DFT results

Q: What does r²SCAN give for AlAs (F-43m) with Zn on 6.25% of the Al sites (1.4×10²¹ cm⁻³) (periodic array of neutral dopants, at the undoped r2SCAN lattice, no spin-orbit coupling) (remark: the same calculation in HSE06 missed its lab check)?
A: The calculated energy gap change of the dopant-free host with an equal number of holes in a homogeneous neutralizing background is 0.049 eV, the optical effective mass of the undoped host with the same number of holes in a jellium background is 0.583 m_e and the bare plasma frequency ωp of the pristine host at equal hole density in a uniform neutralising background is 1.80 eV.

Task: estimate the HSE06 on r2SCAN geometries result for C-doped BAs (F-43m, 6.25% of B sites substituted, 2.3×10²¹ cm⁻³) (neutral dopants arranged periodically, fixed undoped r2SCAN cell, without spin-orbit interaction) (remark: this method missed its lab check).
Answer: calculated band-gap change ΔEg for jellium electron doping of the pure host to the same carrier concentration -0.066 eV, Drude effective mass of the pure host with as many conduction electrons on a homogeneous positive background 0.386 m_e and unscreened ħω_p (undoped host, same electron count, jellium background) 2.86 eV

Task: estimate the TASK on r2SCAN geometries result for zirconium-doped α-Ga2O3 (R-3c), 3.12% Ga-site substitution, 1.3×10²¹ cm⁻³ (neutral dopants arranged periodically, fixed undoped r2SCAN cell, without spin-orbit interaction) (remark: the same calculation in HSE06 missed its lab check).
Answer: calculated band-gap change ΔEg for jellium electron doping of the pure host to the same carrier concentration -0.036 eV, Drude effective mass of the pure host with as many conduction electrons on a homogeneous positive background 0.445 m_e and unscreened ħω_p (undoped host, same electron count, jellium background) 2.00 eV

Q: What does TASK on r2SCAN geometries give for heavily selenium-doped In2O3 (Ia-3) with 6.25% indium-site substitution (1.9×10²¹ cm⁻³) (periodically repeated neutral dopants, site with 6 O neighbors and point symmetry 1, r2SCAN lattice constants of the pristine host, no SOC) (remark: the same calculation in HSE06 missed its lab check; another form is close in energy, and other methods may prefer it)?
A: The calculated band-gap change ΔEg for jellium electron doping of the pure host to the same carrier concentration is -0.098 eV, the absorption-edge upshift ΔE (undoped host + jellium, same electron concentration n) is 1.543 eV, the Drude effective mass of the pure host with as many conduction electrons on a homogeneous positive background is 0.458 m_e and the unscreened ħω_p (undoped host, same electron count, jellium background) is 2.40 eV.

Task: estimate the TASK on r2SCAN geometries result for heavily Ga-doped Si3Ge (P-4m2) with 0.694% substitution on the Si sublattice (2.5×10²⁰ cm⁻³) (ordered alloy, periodic neutral dopants, site beside 2 Si and 2 Ge, undoped r2SCAN lattice, site symmetry mm2, no SOC) (remark: the same calculation in HSE06 missed its lab check; another form is close in energy, and other methods may prefer it).
Answer: calculated energy gap change of the dopant-free host with an equal number of holes in a homogeneous neutralizing background 0.006 eV, optical effective mass of the undoped host with the same number of holes in a jellium background 0.287 m_e and bare plasma frequency ωp of the pristine host at equal hole density in a uniform neutralising background 1.10 eV

Q: What does LAK on r2SCAN geometries give for Ge-doped BAs (F-43m, 3.12% of B sites substituted, 1.1×10²¹ cm⁻³) (neutral dopants arranged periodically, fixed undoped r2SCAN cell, without spin-orbit interaction) (remark: the same calculation in HSE06 missed its lab check)?
A: The calculated band-gap change ΔEg for jellium electron doping of the pure host to the same carrier concentration is -0.009 eV, the Drude effective mass of the pure host with as many conduction electrons on a homogeneous positive background is 0.377 m_e and the unscreened ħω_p (undoped host, same electron count, jellium background) is 2.04 eV.

Q: What does TASK on r2SCAN geometries give for Y-substituted ZnO (P63mc, Zn-site dopant fraction 1.39%, dopant density 5.9×10²⁰ cm⁻³) (neutral dopants arranged periodically, fixed undoped r2SCAN cell, without spin-orbit interaction) (remark: the same calculation in HSE06 missed its lab check)?
A: The calculated band-gap change ΔEg for jellium electron doping of the pure host to the same carrier concentration is -0.029 eV, the absorption-edge upshift ΔE (undoped host + jellium, same electron concentration n) is 0.857 eV, the Drude effective mass of the pure host with as many conduction electrons on a homogeneous positive background is 0.397 m_e and the unscreened ħω_p (undoped host, same electron count, jellium background) is 1.43 eV.

Q: What does LAK on r2SCAN geometries give for P4̅m2 InAlP2 with Se at 1.4×10²¹ cm⁻³ on 6.25% of P sites (neutral dopants arranged periodically in an ordered alloy, fixed undoped r2SCAN cell, without spin-orbit interaction) (remark: the same calculation in HSE06 missed its lab check)?
A: The calculated band-gap change ΔEg for jellium electron doping of the pure host to the same carrier concentration is 0.000 eV.

Task: estimate the r²SCAN result for chlorine-doped α-Ga2O3 (R-3c), 4.17% O-site substitution, 2.6×10²¹ cm⁻³ (neutral dopants arranged periodically, fixed undoped r2SCAN cell, without spin-orbit interaction) (remark: the same calculation in HSE06 missed its lab check).
Answer: calculated band-gap change ΔEg for jellium electron doping of the pure host to the same carrier concentration -0.038 eV, Drude effective mass of the pure host with as many conduction electrons on a homogeneous positive background 0.536 m_e and unscreened ħω_p (undoped host, same electron count, jellium background) 2.58 eV

Task: estimate the HSE06 on r2SCAN geometries result for heavily Te-doped GaAlAs2 (P-4m2) with 3.12% substitution on the As sublattice (6.8×10²⁰ cm⁻³) (neutral dopants arranged periodically in an ordered alloy, fixed undoped r2SCAN cell, without spin-orbit interaction) (remark: this method missed its lab check).
Answer: calculated band-gap change ΔEg for jellium electron doping of the pure host to the same carrier concentration -0.018 eV

Task: estimate the TASK on r2SCAN geometries result for orthorhombic Pmc2₁ MgZnO2 with H at 2.6×10²¹ cm⁻³ on 6.25% of O sites (ordered alloy, periodic array of neutral dopants, site beside 2 Mg and 2 Zn, at the undoped r2SCAN lattice, site symmetry m, no spin-orbit coupling) (remark: the same calculation in HSE06 missed its lab check; another form is close in energy, and other methods may prefer it).
Answer: calculated band-gap change ΔEg for jellium electron doping of the pure host to the same carrier concentration -0.184 eV, absorption-edge upshift ΔE (undoped host + jellium, same electron concentration n) 1.350 eV, Drude effective mass of the pure host with as many conduction electrons on a homogeneous positive background 0.593 m_e and unscreened ħω_p (undoped host, same electron count, jellium background) 2.48 eV

Task: estimate the TASK on r2SCAN geometries result for AlP (F-43m) with Sn replacing 3.12% of the Al atoms (7.6×10²⁰ cm⁻³) (neutral dopants arranged periodically, fixed undoped r2SCAN cell, without spin-orbit interaction) (remark: the same calculation in HSE06 missed its lab check).
Answer: calculated band-gap change ΔEg for jellium electron doping of the pure host to the same carrier concentration -0.049 eV, Drude effective mass of the pure host with as many conduction electrons on a homogeneous positive background 0.400 m_e and unscreened ħω_p (undoped host, same electron count, jellium background) 1.62 eV

Task: estimate the LAK on r2SCAN geometries result for CdTe (F-43m) with As replacing 3.12% of the Te atoms (4.5×10²⁰ cm⁻³) (ordered doping with neutral centers, lattice parameters constrained to undoped r2SCAN+rVV10 values, excluding spin-orbit coupling) (remark: the same calculation in HSE06 missed its lab check).
Answer: calculated energy gap change of the dopant-free host with an equal number of holes in a homogeneous neutralizing background 0.007 eV, optical gap widening in a charged cell of the undoped host with as many holes and a uniform negative background 0.257 eV, optical effective mass of the undoped host with the same number of holes in a jellium background 0.622 m_e and bare plasma frequency ωp of the pristine host at equal hole density in a uniform neutralising background 1.00 eV

Task: estimate the r²SCAN result for heavily Zn-doped Si3Ge (P-4m2) with 6.25% substitution on the Ge sublattice (7.5×10²⁰ cm⁻³) (neutral dopants arranged periodically in an ordered alloy, fixed undoped r2SCAN cell, without spin-orbit interaction) (remark: the same calculation in HSE06 missed its lab check).
Answer: calculated energy gap change of the dopant-free host with an equal number of holes in a homogeneous neutralizing background 0.031 eV, optical effective mass of the undoped host with the same number of holes in a jellium background 0.376 m_e and bare plasma frequency ωp of the pristine host at equal hole density in a uniform neutralising background 2.35 eV

Task: estimate the r²SCAN result for SnO2 (P42/mnm) with a substitutional iodine concentration of 1.1×10²¹ cm⁻³ (2.08% of the oxygen positions) (neutral dopant array, unrelaxed cell (undoped r2SCAN lattice), site symmetry m, SOC off) (remark: the same calculation in HSE06 missed its lab check; another form is close in energy, and other methods may prefer it).
Answer: calculated band-gap change ΔEg for jellium electron doping of the pure host to the same carrier concentration -0.007 eV, absorption-edge upshift ΔE (undoped host + jellium, same electron concentration n) 1.483 eV, Drude effective mass of the pure host with as many conduction electrons on a homogeneous positive background 0.405 m_e and unscreened ħω_p (undoped host, same electron count, jellium background) 1.98 eV

Q: What does TASK on r2SCAN geometries give for hydrogen-doped cubic SrTiO3 (space group Pm-3m), 2.08% O-site substitution, 1.0×10²¹ cm⁻³ (neutral dopants arranged periodically, fixed undoped r2SCAN cell, without spin-orbit interaction) (remark: the same calculation in HSE06 missed its lab check)?
A: The calculated band-gap change ΔEg for jellium electron doping of the pure host to the same carrier concentration is 0.101 eV, the Drude effective mass of the pure host with as many conduction electrons on a homogeneous positive background is 0.763 m_e and the unscreened ħω_p (undoped host, same electron count, jellium background) is 1.38 eV.

Task: estimate the TASK on r2SCAN geometries result for GaSb (F-43m) with Te replacing 1.56% of the Sb atoms (2.7×10²⁰ cm⁻³) (ordered doping with neutral centers, lattice parameters constrained to undoped r2SCAN+rVV10 values, excluding spin-orbit coupling) (remark: the same calculation in HSE06 missed its lab check).
Answer: calculated band-gap change ΔEg for jellium electron doping of the pure host to the same carrier concentration -0.001 eV

Q: What does HSE06 on r2SCAN geometries give for Br-doped ZnSe (F-43m, 6.25% of Se sites substituted, 1.4×10²¹ cm⁻³) (neutral dopants arranged periodically, fixed undoped r2SCAN cell, without spin-orbit interaction) (remark: this method missed its lab check)?
A: The calculated band-gap change ΔEg for jellium electron doping of the pure host to the same carrier concentration is -0.135 eV.

Q: What does LAK on r2SCAN geometries give for SiGe (F-43m) with Zn replacing 3.12% of the Si atoms (7.3×10²⁰ cm⁻³) (neutral dopants arranged periodically in an ordered alloy, fixed undoped r2SCAN cell, without spin-orbit interaction) (remark: the same calculation in HSE06 missed its lab check)?
A: The calculated energy gap change of the dopant-free host with an equal number of holes in a homogeneous neutralizing background is 0.030 eV, the optical effective mass of the undoped host with the same number of holes in a jellium background is 0.365 m_e and the bare plasma frequency ωp of the pristine host at equal hole density in a uniform neutralising background is 2.35 eV.

Task: estimate the TASK on r2SCAN geometries result for cubic ZnS (F-43m) with Br on 6.25% of the S sites (1.6×10²¹ cm⁻³) (periodic array of neutral dopants, at the undoped r2SCAN lattice, no spin-orbit coupling) (remark: the same calculation in HSE06 missed its lab check).
Answer: calculated band-gap change ΔEg for jellium electron doping of the pure host to the same carrier concentration -0.097 eV

Q: What does r²SCAN give for rutile GeO2 (P42/mnm) with Cl on 3.12% of the O sites (2.2×10²¹ cm⁻³) (periodic array of neutral dopants, at the undoped r2SCAN lattice, no spin-orbit coupling) (remark: the same calculation in HSE06 missed its lab check)?
A: The calculated band-gap change ΔEg for jellium electron doping of the pure host to the same carrier concentration is 0.002 eV, the absorption-edge upshift ΔE (undoped host + jellium, same electron concentration n) is 1.876 eV, the Drude effective mass of the pure host with as many conduction electrons on a homogeneous positive background is 0.556 m_e and the unscreened ħω_p (undoped host, same electron count, jellium background) is 2.36 eV.

Task: estimate the HSE06 on r2SCAN geometries result for AlSb (F-43m) with Te replacing 3.12% of the Sb atoms (5.4×10²⁰ cm⁻³) (ordered doping with neutral centers, lattice parameters constrained to undoped r2SCAN+rVV10 values, excluding spin-orbit coupling) (remark: this method missed its lab check).
Answer: calculated band-gap change ΔEg for jellium electron doping of the pure host to the same carrier concentration -0.023 eV

Q: What does HSE06 on r2SCAN geometries give for heavily Si-doped InAlP2 (P-4m2) with 6.25% substitution on the Al sublattice (6.8×10²⁰ cm⁻³) (neutral dopants arranged periodically in an ordered alloy, fixed undoped r2SCAN cell, without spin-orbit interaction) (remark: this method missed its lab check)?
A: The calculated band-gap change ΔEg for jellium electron doping of the pure host to the same carrier concentration is -0.042 eV.

Task: estimate the TASK on r2SCAN+rVV10 geometries result for 2H-WSe2 (space group P63/mmc) with P replacing 1% of the Se atoms (3.2×10²⁰ cm⁻³) (bulk layered material, ordered neutral dopants, lattice constants fixed at pristine r2SCAN+rVV10 values, SOC neglected) (remark: the same calculation in HSE06 missed its lab check).
Answer: calculated energy gap change of the dopant-free host with an equal number of holes in a homogeneous neutralizing background 0.002 eV

Q: What does HSE06 on r2SCAN geometries give for InGaZnO4 (R3m) with Br on 6.25% of the O sites (3.1×10²¹ cm⁻³) (crystal with Ga and Zn in separate layers, periodic array of neutral dopants, site beside 1 Ga and 3 Zn, at the undoped r2SCAN lattice, site symmetry 3m, no spin-orbit coupling) (remark: this method missed its lab check; the structure may be peculiar to so small a cell)?
A: The calculated band-gap change ΔEg for jellium electron doping of the pure host to the same carrier concentration is -0.244 eV, the absorption-edge upshift ΔE (undoped host + jellium, same electron concentration n) is 1.878 eV, the Drude effective mass of the pure host with as many conduction electrons on a homogeneous positive background is 0.610 m_e and the unscreened ħω_p (undoped host, same electron count, jellium background) is 2.63 eV.

Q: What does r2SCAN on r2SCAN+rVV10 geometries give for HfS2 (P-3m1) with Cl on 2.08% of the S sites (6.2×10²⁰ cm⁻³) (bulk layered crystal, periodic array of neutral dopants, at the undoped r2SCAN+rVV10 lattice, no spin-orbit coupling) (remark: the same calculation in HSE06 missed its lab check)?
A: The calculated band-gap change ΔEg for jellium electron doping of the pure host to the same carrier concentration is 0.011 eV, the Drude effective mass of the pure host with as many conduction electrons on a homogeneous positive background is 0.697 m_e and the unscreened ħω_p (undoped host, same electron count, jellium background) is 1.11 eV.

Q: What does r²SCAN give for the P-4m2 phase of GaAlAs2 in which beryllium substitutes for 12.5% of the gallium atoms (1.4×10²¹ dopants per cm³) (neutral dopants arranged periodically in an ordered alloy, fixed undoped r2SCAN cell, without spin-orbit interaction) (remark: the same calculation in HSE06 missed its lab check)?
A: The calculated energy gap change of the dopant-free host with an equal number of holes in a homogeneous neutralizing background is 0.026 eV, the optical gap widening in a charged cell of the undoped host with as many holes and a uniform negative background is 0.409 eV, the optical effective mass of the undoped host with the same number of holes in a jellium background is 0.514 m_e and the bare plasma frequency ωp of the pristine host at equal hole density in a uniform neutralising background is 1.92 eV.

Task: estimate the TASK on r2SCAN geometries result for InP (F-43m) with Ca on 6.25% of the In sites (1.2×10²¹ cm⁻³) (periodic array of neutral dopants, at the undoped r2SCAN+rVV10 lattice, no spin-orbit coupling) (remark: the same calculation in HSE06 missed its lab check).
Answer: calculated energy gap change of the dopant-free host with an equal number of holes in a homogeneous neutralizing background 0.029 eV, optical gap widening in a charged cell of the undoped host with as many holes and a uniform negative background 0.529 eV, optical effective mass of the undoped host with the same number of holes in a jellium background 0.526 m_e and bare plasma frequency ωp of the pristine host at equal hole density in a uniform neutralising background 1.79 eV

Q: What does TASK on r2SCAN geometries give for Zn2SnO4 (P4122) with substitutional H_O on 1.56% of O sites, 7.7×10²⁰ /cm³ (neutral periodic dopants (3 Zn, 1 Sn neighbours), undoped r2SCAN lattice, 1 site symmetry, no spin-orbit) (remark: the same calculation in HSE06 missed its lab check)?
A: The calculated band-gap change ΔEg for jellium electron doping of the pure host to the same carrier concentration is -0.028 eV, the absorption-edge upshift ΔE (undoped host + jellium, same electron concentration n) is 0.858 eV, the Drude effective mass of the pure host with as many conduction electrons on a homogeneous positive background is 0.414 m_e and the unscreened ħω_p (undoped host, same electron count, jellium background) is 1.60 eV.

Task: estimate the r²SCAN result for lanthanum-doped R3m InGaZnO4 with a dopant concentration of 1.4×10²¹ cm⁻³ (11.1% of the zinc sites) (layered Ga/Zn ordering, periodically repeated neutral impurities, r2SCAN lattice of the pure host crystal, spin-orbit coupling not included) (remark: the same calculation in HSE06 missed its lab check).
Answer: calculated band-gap change ΔEg for jellium electron doping of the pure host to the same carrier concentration -0.002 eV, absorption-edge upshift ΔE (undoped host + jellium, same electron concentration n) 1.355 eV, Drude effective mass of the pure host with as many conduction electrons on a homogeneous positive background 0.465 m_e and unscreened ħω_p (undoped host, same electron count, jellium background) 2.01 eV

Task: estimate the LAK on r2SCAN geometries result for Zn2SnO4 (P4122) with substitutional W_Zn on 3.12% of Zn sites, 7.7×10²⁰ /cm³ (periodically repeated neutral dopants, site with 6 O neighbors and point symmetry 2, r2SCAN lattice constants of the pristine host, no SOC) (remark: the same calculation in HSE06 missed its lab check).
Answer: calculated band-gap change ΔEg for jellium electron doping of the pure host to the same carrier concentration -0.004 eV, absorption-edge upshift ΔE (undoped host + jellium, same electron concentration n) 0.940 eV, Drude effective mass of the pure host with as many conduction electrons on a homogeneous positive background 0.399 m_e and unscreened ħω_p (undoped host, same electron count, jellium background) 1.63 eV

Task: estimate the LAK on r2SCAN geometries result for InSb (F-43m) with Si replacing 3.12% of the In atoms (4.5×10²⁰ cm⁻³) (ordered doping with neutral centers, lattice parameters constrained to undoped r2SCAN+rVV10 values, excluding spin-orbit coupling) (remark: the same calculation in HSE06 missed its lab check).
Answer: calculated band-gap change ΔEg for jellium electron doping of the pure host to the same carrier concentration -0.005 eV